Calculated properties

Crystal & Symmetry & System & Theory & Remark & Result \\
\hline
Sr2CaBi2 & Cmc2_1 & - & HSE & - & theoretical band-gap energy 0.8 eV \\
LiNbIrGa & F-43m & - & r²SCAN & without LO-TO splitting & maximum zone-center phonon frequency (no LO-TO splitting) 433 cm⁻¹ \\
BaCu2S2 & I4/mmm & +1.5% uniaxial strain along [110], other dimensions held & vdW-DF-cx & without LO-TO splitting & maximum zone-center phonon frequency (no LO-TO splitting) 292 cm⁻¹ \\
Sn3S4Te2 & P3m1 & - & r2SCAN+D3(BJ) & - & volume per atom 26 Å³ per atom \\